Simulation summary

Crystal	Case	Theory	Remark	Ionisation energy (from the bulk band edge, mean of both faces) [eV]
a free-standing (001) film of 6 cation layers cut from antipolar orthorhombic (Pbca) Hf0.5Zr0.5O2	indexed on a 10.0 × 5.2 × 5.1 Å cell, Hf and Zr in alternate planes, with 2 × (O replaced by NH) on each face per 53 Å² cell	r2SCAN+rVV10	the same calculation in HSE06 missed its lab check; sensitive to the arrangement of H; the k-mesh can miss a band edge	7.14